Simulation summary

Crystal & Symmetry & System & Functional & Remark & Result \\
\hline
trigonal CsIrTe$_{2}$ & P$\bar{3}$m1, No. 164 & - & r²SCAN & - & lowest optical phonon at the zone centre (negative if imaginary) 50.25 cm⁻¹; mean electronic relative permittivity 10.55; long-wavelength refractive index (mean over directions) 3.248 \\
hexagonal RuB & P6$_{3}$/mmc, No. 194 & - & SOGGA & without LO-TO splitting & highest zone-center phonon frequency 573 cm-1 \\
rhombohedral LuInSe$_{2}$ & R3m, No. 160 & - & r²SCAN & - & formation energy -1.43 eV/atom \\
cubic Sr$_{6}$HfO$_{8}$ & Fm$\bar{3}$m, No. 225 & - & SevenNet-0 (machine-learned potential) & without LO-TO splitting & highest zone-center phonon frequency 565 cm-1 \\
orthorhombic MgZnS$_{2}$ & Pna2$_{1}$, No. 33 & - & LDA & - & volume 20.3 Å³/atom \\
triclinic AgAuHgSiSeTe$_{3}$ & P1, No. 1 & - & PET-OMAD-S (machine-learned potential) & without LO-TO splitting & highest zone-center phonon frequency 401 cm-1 \\
GdSbO4 & P2/c & - & CHGNet 0.3.0 (machine-learned potential) & - & bulk modulus 127 GPa \\
chalcopyrite CuBSe2 & I-42d & -3% biaxial strain in the (100) plane & PBEsol & - & energy relative to the unstrained cell 14.20 meV/atom; mean in-plane stress, positive in tension -4.666 GPa \\